SrPt4Sn in F-43m was studied in AM05, where its average DOS within approximately ±0.2 eV of the Fermi level equals 0.569 states/eV per atom.